DFT results

According to revPBE, orthorhombic PdCuSn8 (C222, orthorhombic) has a lowest q = 0 optical phonon frequency ν_opt (minus sign if imaginary) of 38.20 1/cm.

According to SevenNet-l3i5 (machine-learned potential), tetragonal LaYAl2O6 (P4/mmm, tetragonal) has a lowest q = 0 optical phonon frequency ν_opt (minus sign if imaginary) of -77.66 1/cm.

At the PET-OMat-S (machine-learned potential) level, hexagonal Ti6GaPb (P-6m2, hexagonal) shows a lowest q = 0 optical phonon frequency ν_opt (minus sign if imaginary) of 95.96 1/cm.

At the DFT (PBEsol) level, TaRuRhCo (Pmmm) shows a lowest q = 0 optical phonon frequency ν_opt (minus sign if imaginary) of 137.2 1/cm.